First-principles data

We ran PET-MAD-S 1.6 (machine-learned potential) on Au3Cu (R-3m, rhombohedral) and found that its E_form is 0.00 eV per atom. When Au3Cu (phase not stated) is measured, the formation enthalpy is -16.1 kJ/mol (298 K).
When Sb_Ge (site 6 of 8) in ordered GeS0.125Se0.625Te0.25 (Pm, monoclinic) (1 in 16) is calculated with r2SCAN+rVV10, the substitutional energy is 0.74 eV.
We ran optPBE-vdW on Ta5Pd (Cmmm, orthorhombic) and found that its V/N is 17.8 Å³ per atom.
When the (001) face of KNO2 (potassium nitrite) (P2_1/c, monoclinic) (16.8 Å film) is calculated with r2SCAN meta-GGA, the ionization potential (IP) is 5.40 eV.
We ran SOGGA11 on Zn_Ni in RuCoNi (I4mm, tetragonal) (1 in 9) and found that its density of states N(E) averaged over approximately EF ± 0.4 eV is 1.512 states/eV per atom, its near-EF spin polarization is -4.49 %, its M_tot per cell is 6.282 Bohr magnetons and its maximum spin magnetic moment on a single atom is 0.510 Bohr magnetons.
When UFe2Si2 (I4/mmm, tetragonal) is calculated with DFT (PBEsol), the density of states N(E) averaged over approximately EF ± 0.4 eV is 1.240 states/eV per atom, the near-EF spin polarization is 12.61 % and the maximum spin magnetic moment on a single atom is 0.413 Bohr magnetons.
We ran r2SCAN+D3(BJ) on F_i× in Ba4P2S (I4_1/amd, tetragonal) (28-atom cell) and found that its M_tot per cell is 1 Bohr magnetons.
When HfTe2Se (Pm, monoclinic) is calculated with r2SCAN+D3(BJ), the bulk modulus B is 34 GPa.
When a sheet of HfTe (P4/nmm, tetragonal) (1 layer) is calculated with r2SCAN+D3(BJ), the density of states N(E) averaged over approximately EF ± 0.2 eV is 0.724 states/eV per atom.
When RbI3 (rubidium triiodide) (Pnma, orthorhombic) is calculated with DFT (PBEsol), the V/N is 42.7 Å³ per atom.
We ran GW (G0W0@r2SCAN) on V_Te× (site 3 of 3) in ordered MoS0.5Te1.5 (P3m1, trigonal) (24-atom cell) and found that its computed largest gap near EF is 0.517 eV and its computed ε(lowest unoccupied) − ε(highest occupied) is 0.517 eV.
We ran r2SCAN+SOC on V_Zn× in ZrAuZn4 (P6/mmm, hexagonal) (36-atom cell, from the pure elements) (remark: doubtful: it includes the strain energy of another functional's geometry) and found that its defect formation energy is 0.40 eV.